Computed values

r2SCAN with HSE06 band edges gives Ge incorporated on the Se sublattice in ordered ZnSe0.25S0.75 (space group P-43m) (alloy with ordered site occupancies) (remark: the host's gap may be too narrow) a (0/+) defect level above the top of the valence band of 1.02 eV, a (0/+) defect level below the bottom of the conduction band of 2.01 eV, a (−/0) defect level above the top of the valence band of 1.72 eV, a (−/0) defect level below the bottom of the conduction band of 1.32 eV, a (2−/−) defect level above the top of the valence band of 2.43 eV and a (2−/−) defect level below the bottom of the conduction band of 0.60 eV.
DFT-PBEsol gives diffusion of the interstitial H along the Σ3 (111)[1-10] symmetric tilt grain boundary in fluorite NiSi2 (remark: not checked against measurements) a diffusion barrier along [1-10] of 0.83 eV, a diffusion barrier along [11-2] of 0.83 eV, an excess migration barrier over bulk for the easiest direction of 0.42 eV and a migration barrier in the easiest direction minus the bulk's, plus the segregation energy of -0.94 eV.
rev-vdW-DF2 gives Al(CH3)2ClF* dissociation to Al(CH3)2F* + Cl* on the RuAl(110) surface exposing both Al and Ru (remark: this method puts whole depositions too far uphill; an adsorbate has partly split) a reaction energy with each species adsorbed separately of -0.43 eV.
harmonic transition-state theory on rev-vdW-DF2 gives O2(ad) → 2 O(ad) on the Me-amd-precovered Ir(111) surface, 2.5 Me-amd per nm² (1.61 nm² cell, Me-amd: N,N'-dimethylacetamidinate) (remark: this method missed its lab check on clean surfaces' barriers; an adsorbed state may be short-lived) a log10(kf/s⁻¹) at 200 °C of 12.6, a log10(kf/s⁻¹) at 300 °C of 12.7 and a log10(kf/s⁻¹) at 400 °C of 12.7.
DD-PBE0 on HSE06 geometries gives Mn on Hf's site in HfSiO4 (space group I41/amd) (charge +1, spin 2, about Cs symmetry, nucleus: O with 1 Si at 1.64 Å, 1 Mn at 1.89 Å and 1 Hf at 2.19 Å, 1.89 Å from the atom with the most spin, mean of 2 alike) (remark: the ground state is unsure; the sign means little, as η is near 1) a quadrupolar coupling constant χ of oxygen-17 of 5.77 MHz.
r2SCAN with semicore states gives an O atom (bonded to 3 Ga at 1.84 to 1.89 Å) (the highest in coupling of 4 such) in Ga2O3 with an amorphous structure (quenched sample no. 5, free of defects) (remark: such values missed their lab check; a learned potential made the glass) a ¹⁷O quadrupolar coupling constant C_Q of 6.06 MHz.
r2SCAN with half a core hole predicts that an O atom (neighbours Ga at 1.83 Å (which has 4 O), Ga at 1.86 Å (4 O), Ga at 1.94 Å (3 O); 3.0 Å from the defect) at an O vacancy (charge 0; the missing O was bonded to 1 In and 2 Ga; nearest metals Ga at 1.6 Å, Ga at 1.7 Å, In at 2.2 Å, In at 3.3 Å and Ga at 3.5 Å) in amorphous In-Ga-O with In:Ga = 1:2 (remark: such values missed their lab check; a learned potential made the glass) has a change in oxygen K-edge X-ray absorption onset energy from that of the same atom without the defect of -0.85 eV and an E_centroid(with defect) − E_centroid(without defect) for the same atom's O K-edge absorption of -0.17 eV.
PBEsol + Kubo-Greenwood gives randomly placed Lu atoms on Si sites in LuSi (space group Cmcm) (6.2 per 100 lattice sites, or 12% of the Si sites, atoms at rest, averaged over directions) (remark: many defects may have changed form on relaxing; a cell changed shape, which a film might not allow) a residual (zero-temperature) resistivity of 159 uOhm cm and a residual resistivity per unit defect concentration of 25 μΩ cm per % of sites.
r2SCAN ΔSCF on r2SCAN+rVV10 geometries gives a Ti atom (in F3Ti; bonded to 3 F, and to N of the surface) of the adsorbed product of the step N-H* + TiF4 → N-TiF3* + HF on (111)-oriented TiN with one NH on every N site of the next growth layer (surface coverage 1.08 nm⁻²) (remark: not checked against measurements; an idealized termination; the product may have lower forms; less sure for a transition metal in a compound) a work-function-corrected Ti 2p3/2 binding energy shift vs. Ti with 4 bonded F neighbours in TiF4 vapour (Φ of the adsorbate-free surface added) of -8.56 eV, a titanium 2p3/2 chemical shift (initial-state part, relative to titanium bonded to 4 F in TiF4 vapour, after adding the work function of the surface without adsorbates) of -3.35 eV and a final-state (FS) term of the Ti 2p3/2 CLS (ref. Ti bound to 4 F in TiF4 gas, adsorbate-free surface WF added) of -5.21 eV.
DFT-r2SCAN predicts that an O atom (bonded to 3 In and 1 Ga; 2.90 Å from the defect) at interstitial H (charge -1; as H on metal; nearest metals In at 1.8 Å, Ga at 1.9 Å, Ga at 2.3 Å, In at 2.6 Å and Ga at 3.7 Å) in a-InGaZnO (In:Ga:Zn = 3:2:1) (remark: not checked against measurements; a learned potential made the glass; usually not the lowest form at this charge; includes a lasting rearrangement of the glass; without the cell's charged background, about 0.2 eV higher per unit of positive charge; with the core hole its sign may differ) has an initial-state chemical shift of the O 1s binding energy from its mean in the defect-free film of 0.12 eV and an initial-state O 1s core-level binding energy shift relative to the same atom in the defect-free structure of -0.03 eV.
RPBE gives Ta diffusion along the coincidence interface of Ru(0001) with Ta-terminated WC-type TaN(0001) (16:13 heterointerface supercell, azimuthal angle 13.9°, misfit strain of 2.2% and 2.2% accommodated in TaN) (remark: the same calculation in r2SCAN missed its lab check; an idealized interface) an energy difference between substitutional Ta and the most stable state of Ta there of 0.00 eV.
RPBE//rev-vdW-DF2 gives adsorbed Si3H8 reacting with adsorbed I to give adsorbed SiH3SiH2SiH2 plus adsorbed HI on the Si-terminated (110) surface of Mo3Si precovered with 5.9 I per nm² (in-plane cell area 1.35 nm²) (remark: not checked against measurements; it may split as it lands) a reaction energy with each species adsorbed separately of 0.62 eV.
r2SCAN+rVV10 predicts that the band of the rock of CH3 bonded to N (mixed with the antisymmetric N-C stretch of CH3 bonded to N; the 3rd highest in wavenumber of 3 such; 6 modes per cell) at the reacting site after the step N-H* + Hf(NMe2)4 → N-Hf(NMe2)3* + HNMe2 on AlN(10-10), with one NH2 on each top Al and one H on each top N (0.9 nm² cell) (remark: not checked against measurements; noisy force constants; the product may have lower forms) has an absolute IR intensity A per cell (E-field perpendicular to the surface) of 1.7 km/mol.
binary-encounter-Bethe (BEB) theory on G0W0 levels//ωB97X-D3(BJ) predicts that gaseous SiH2I2 (name: diiodosilane) (remark: this method missed its lab check) has a peak total electron-impact ionisation cross-section of 15.1 Å².
r2SCAN+rVV10 gives the etch step (*Si)SiF3 → *SiF + SiF2(g) (SiF2 leaving; once the site has reacted with 2 HF) on H-terminated Si(110) (one H per surface Si atom) (simulation cell of 1.25 nm²) (remark: its k-points omit Γ, so the gap may be too wide) a slab HOMO energy vs. vacuum before the reaction step of -5.54 eV and a vacuum-referenced lowest unoccupied eigenvalue of the slab prior to the step of -3.48 eV.
rev-vdW-DF2 predicts that CH2CHNH2* → CHCHNH2* + H* on the Al-terminated NiAl(100) surface (remark: this method missed its lab check) has an activation energy from the adsorbed reactant of 1.30 eV and a TS energy vs. gas-phase reactant of -1.29 eV.